Sr₂Cu₂ZnO₂Se₂ (space group I4/mmm), electrons as charge carriers
functional: HSE06 + SOC
thermoelectric power (TEP) at 300 K with doping of 1e+18 per cubic centimetre: -284 μV/K
thermoelectric power (TEP) at 300 K with doping of 1e+19 per cubic centimetre: -114 μV/K
thermoelectric power (TEP) at 300 K with doping of 1e+20 per cubic centimetre: -30 μV/K

Ca2BiInO6 (space group P21/c)
functional: r²SCAN
centre of the most intense infrared absorption band: 378 cm^-1
band strength A of the most intense IR absorption: 1001 km/mol
total infrared absorption intensity: 7143 km/mol
maximum polar-mode LO frequency ωLO: 654 cm^-1